zinc-blende gallium monoarsenide, complex of antisite arsenic on the gallium sublattice and substitutional boron on the gallium site, q = 0, point group Cs by PBEsol at r2SCAN's lattice → B–As separation averaged over 4 neighbours of the defect's boron atom (64-site supercell, single-k-point sampling) 2.138 Å
gas-phase reaction Ta(OH)3Br2 + H2O → Ta(OH)4Br + HBr by r2SCAN-D4//ωB97X-D3(BJ) (remark: the same calculation in ωB97M-V missed its lab check on activation energies) → enthalpy change at 298 K from the separated reactants to the singlet activated complex of step 2 of 2 -31.7 kJ mol⁻¹
dicobalt hexacarbonyl tert-butylacetylene adsorbed on Ge(100)-(2×1), with one Cl on each dimer atom, non-dissociative adsorption, θ = 0.78 nm⁻² by r2SCAN+rVV10 → E_def,surf 0.01 eV, adsorbate strain energy (distortion/interaction analysis) 0.02 eV, interaction energy of the strained adsorbate and surface in the distortion/interaction analysis -0.65 eV, ΔEc,nl on adsorption (nonlocal dispersion term) -0.50 eV
an O vacancy holding one H in amorphous In-W-Zn oxide (In:W:Zn = 3:1:2), mean over sites by DD-PBE0 (remark: a learned potential made the glass; not checked against measurements) → reaction energy of H2 gas with the vacancy to fill it, per H atom, charge 0 empty and +1 filled, Fermi level at the conduction band edge (CBM), negative if favorable 0.59 eV, reaction energy of H2 gas with the vacancy to fill it, per H atom, charge +2 empty and +1 filled, Fermi level at the conduction band edge (CBM), negative if favorable -1.14 eV
amorphous indium gallium zinc oxide with an atomic ratio of In:Ga:Zn = 1:2:1, Zn atom (bonded to 5 O; to 4 O without the defect; 3.43 Å from the defect) at interstitial H (charge +1; as a hydroxyl; nearest metals Ga at 2.4 Å, Ga at 2.8 Å, Ga at 2.8 Å, Zn at 2.8 Å and Ga at 2.9 Å) by HSE06 on r2SCAN geometries (remark: such values missed their lab check; a learned potential made the glass; includes a lasting rearrangement of the glass) → ⁶⁷Zn quadrupolar coupling constant C_Q 27.0 MHz
Si3Ge in the P-4m2 structure with 2.08% substitution of Si by Tl (7.5×10²⁰ cm⁻³), long-range-ordered alloy, q = 0 dopant with periodic images, nearest neighbors 2 Si and 2 Ge, r2SCAN lattice of the undoped host, site point group mm2, no SOC by HSE06 on r2SCAN geometries (remark: this method missed its lab check; another form is close in energy, and other methods may prefer it) → Drude effective mass for an equal density of holes in the rigid bands of the undoped host 0.348 m_e, unscreened free-carrier plasma energy from rigid emptying of the undoped host's valence bands to the same hole concentration 1.73 eV
hafnon (hafnium(IV) silicate), substitutional germanium on the hafnium site, charge +1, spin 1/2, about C1 symmetry, nucleus: O with 1 Si at 1.64 Å and 2 Hf at 2.15 to 2.24 Å, 2.53 Å from the atom with the most spin by HSE06 → principal component of A(¹⁷O) with the smallest absolute value 0.68 MHz, principal component of A(¹⁷O) with the second-largest magnitude 1.26 MHz, ¹⁷O principal hyperfine coupling constant (largest in magnitude) -56.4 MHz, core-polarisation term of the isotropic ¹⁷O HFCC 15.9 MHz
the aqueous cleavage of the Si-Si bond of SiF3-SiH(SiH3)2 (a cluster model of silicon) by HF2⁻, 3 further explicit waters, etchant at 1 mol/L, associative path by ωB97M-V/SMD//B3LYP-D4 (remark: this method missed its lab check) → Gibbs free energy of the reactant complex relative to the separated reactants at 25 °C 20.5 kJ mol⁻¹, free energy of intermediate 1 (adduct) at 25 °C with respect to the separated reactants -23.7 kJ mol⁻¹, ΔG(separated reactants → TS2) for Si–F bond formation with transfer of H at 25 °C 0.6 kJ mol⁻¹, Gibbs free energy of the second intermediate (adduct) relative to the separated reactants at 25 °C -15.4 kJ mol⁻¹, Gibbs energy of the third transition state relative to the separated reactants (Si-Si breaks and 2 H transfers, 25 °C) 20.8 kJ/mol, Gibbs free energy of the product complex relative to the separated reactants at 25 °C -147.4 kJ mol⁻¹
N_O near the a-Al2O3/a-InGaZn4O7 interface, at a depth of 0.0 Å in amorphous Al2O3 from interface 1, with 2 Al and 2 Zn nearest neighbors by HISS (remark: one site in one model; not converged with the cell's size; the same calculation in HSE06 missed its lab check) → effective correlation energy U_eff at charge state 0 -0.07 eV
amorphous In-Ga-Zn oxide (In:Ga:Zn = 2:1:3), O atom (of a hydroxyl; neighbours Zn at 2.06 Å (which has 4 O), In at 2.17 Å (5 O), In at 2.50 Å (6 O); H at 0.985 Å; 0.98 Å from the defect) at two interstitial H from a split H2 (charge 0; as one H on metal and a hydroxyl; the metals nearest to either H are Zn at 1.7 Å, Zn at 1.8 Å, Zn at 2.2 Å, In at 2.6 Å and In at 2.8 Å) by r2SCAN (remark: such values missed their lab check; a learned potential made the glass) → nuclear quadrupole coupling constant C_Q of ¹⁷O -4.71 MHz, quadrupolar asymmetry 0.42
CH3O on PF3-precovered Ir(111) (2.9 PF3/nm²), supercell area of 1.03 nm² by rev-vdW-DF2 → net adsorbate charge (Bader partitioning of the electron density) -0.38 e, adsorbate-induced work function change -0.32 eV, highest adsorbate normal-mode frequency (harmonic approximation) 3019 cm-1
reaction Hf(HN(CH3)2)(N(CH3)2)2CpN* → Hf(N(CH3)2)2CpN* + HN(CH3)2* on Hf/N-terminated HfN(100) by RPBE//rev-vdW-DF2 (remark: the barrier may be far too high, as the path may not begin at the reactant's lowest pose) → activation energy from the adsorbed reactant 0.07 eV
low-density a-InGaZnO4 model with ρ = 5.53 g·cm⁻³, Zn atom (bonded to 4 O; 3.58 Å from the defect) at two interstitial H from a split H2 (charge 0; as one H on metal and a hydroxyl; the metals nearest to either H are Zn at 1.7 Å, Zn at 1.7 Å, Zn at 2.3 Å, Ga at 2.4 Å and Ga at 2.6 Å) by HSE06 on r2SCAN geometries (remark: such values missed their lab check; a learned potential made the glass) → ⁶⁷Zn quadrupolar coupling constant C_Q -29.1 MHz
amorphous In-Ga oxide (In:Ga = 1:1), O atom (bonded to 1 In and 2 Ga; 3.65 Å from the defect) at an O vacancy holding one H (charge -1; as H on metal; the missing O was bonded to 4 In; nearest metals In at 2.0 Å, In at 2.1 Å, In at 2.3 Å, In at 2.4 Å and In at 3.8 Å) by r2SCAN (remark: such values missed their lab check; a learned potential made the glass; it may ionize in a larger cell; metals trap two of the electrons, and in HSE06 such forms are almost never as stable as charge +1) → nuclear quadrupole coupling constant C_Q of ¹⁷O 3.60 MHz, quadrupolar asymmetry 0.58
Si-doped GaP (F-43m, 7.7×10²⁰ cm⁻³, 3.12% of Ga sites substituted), periodic dopants in the neutral charge state, lattice vectors of the r2SCAN-relaxed undoped host by r2SCAN (remark: the same calculation in HSE06 missed its lab check) → relative SOC correction to m_opt for the undoped host with rigid bands at the same electron concentration n 0.0 %
F(ads) on Al3Ti(110) (Al termination, C precoverage 10.7 nm⁻²), supercell area of 1.4 nm² by RPBE//rev-vdW-DF2 (remark: the same calculation in rev-vdW-DF2 missed its lab check on clean surfaces; the surface itself rearranges; the layer rearranges into a lower form than its reference; the layer has a lower arrangement that the search missed; may include a further rebuilding of the surface) → adsorbate binding energy (negative = attractive) -5.97 eV
alpha-aluminum(III) oxide [R-3c], complex of substitutional carbon on the aluminum site and substitutional yttrium on the aluminum site, charge 0, spin 1/2, about C1 symmetry, nucleus: Y with 7 O at 1.98 to 2.98 Å, part of the defect, 3.19 Å from the atom with the most spin by DD-PBE0 on HSE06 geometries → local spin population from Voronoi analysis 0.006 electrons
3C-carborundum [F-43m], substitutional nickel on the silicon site, 3C polytype, charge 0, spin 1, about Cs symmetry, nucleus: C with 4 Si at 1.88 to 1.89 Å, 4.76 Å from the atom with the most spin, mean of 4 alike by HSE06 → isotropic ¹³C hyperfine coupling constant 5.39 MHz, anisotropic ¹³C HFC A_aniso (A∥ = A_iso + 2A_aniso) 1.22 MHz, local spin population from Voronoi analysis 0.021 electrons, site-projected net spin of s character (PAW sphere) 0.002 electrons, p-projected spin magnetization within the atom's PAW sphere 0.012 electrons
HCOOH* → COOH* + H* on Ru(10-15) at a DMBD precoverage of 1.2 nm⁻², 1.69 nm² cell, dmbd: 2,3-dimethylbutadiene by harmonic transition-state theory on RPBE//rev-vdW-DF2 (remark: an adsorbed state may be short-lived) → log10 of the forward rate constant in s⁻¹ at 200 °C 9.6, log10 of the forward rate constant in s⁻¹ at 300 °C 10.2, log10 of the forward rate constant in s⁻¹ at 400 °C 10.6
cubic gallium monophosphide, substitutional calcium on the gallium site, μi = μi(pure element) for every species by r2SCAN with HSE06 band edges (remark: not checked against measurements) → formation energy (EF = Eg/2) 0.63 eV, stable charge state q at midgap EF -1 e
amorphous gallium-zinc oxide (1:5 Ga:Zn), O atom (bonded to 4 Zn; 3.95 Å from the defect) at an O vacancy holding one H (charge -1; as H on metal; the missing O was bonded to 1 Ga and 3 Zn; nearest metals Ga at 1.6 Å, Zn at 1.7 Å, Zn at 2.1 Å, Zn at 2.2 Å and Zn at 3.0 Å) by LAK on r2SCAN geometries (remark: such values missed their lab check; a learned potential made the glass; it may ionize in a larger cell; metals trap two of the electrons, and in HSE06 such forms are almost never as stable as charge +1) → nuclear quadrupole coupling constant C_Q of ¹⁷O 2.40 MHz
amorphous indium-zinc oxide (2:1 In:Zn), O atom (bonded to 3 In; 2.64 Å from the defect) at an O vacancy holding one H (charge -1; as H on metal; the missing O was bonded to 3 In; nearest metals In at 1.7 Å, In at 2.3 Å, In at 2.5 Å, In at 3.0 Å and In at 3.0 Å) by LAK on r2SCAN geometries (remark: such values missed their lab check; a learned potential made the glass; the structure isn't a minimum in HSE06; it may ionize in a larger cell; metals trap two of the electrons, and in HSE06 such forms are almost never as stable as charge +1) → nuclear quadrupole coupling constant C_Q of ¹⁷O 4.61 MHz
amorphous indium gallium zinc oxide with an atomic ratio of In:Ga:Zn = 1:1:2, O atom (neighbours Zn at 1.91 Å (which has 3 O), Ga at 1.92 Å (4 O), In at 2.22 Å (6 O), Zn at 2.30 Å (3 O); 2.72 Å from the defect) at an O vacancy holding one H (charge -1; as H on metal; the missing O was bonded to 1 In and 3 Zn; nearest metals Zn at 1.7 Å, In at 1.8 Å, Zn at 2.2 Å, Zn at 2.5 Å and Zn at 3.5 Å) by LAK on r2SCAN geometries (remark: such values missed their lab check; a learned potential made the glass; it may ionize in a larger cell; metals trap two of the electrons, and in HSE06 such forms are almost never as stable as charge +1) → nuclear quadrupole coupling constant C_Q of ¹⁷O 3.23 MHz, quadrupolar asymmetry 0.39
amorphous In-Ga-Zn oxide (In:Ga:Zn = 2:3:1), Zn atom (bonded to 5 O; 3.33 Å from the defect) at an O vacancy holding one H (charge -1; as H on metal; the missing O was bonded to 1 In, 2 Ga and 1 Zn; nearest metals In at 1.6 Å, Ga at 2.0 Å, Ga at 2.1 Å, Zn at 2.7 Å and Ga at 3.5 Å) by r2SCAN (remark: such values missed their lab check; a learned potential made the glass; it may ionize in a larger cell; metals trap two of the electrons, and in HSE06 such forms are almost never as stable as charge +1) → ⁶⁷Zn quadrupolar coupling constant C_Q 17.2 MHz, quadrupolar asymmetry 0.60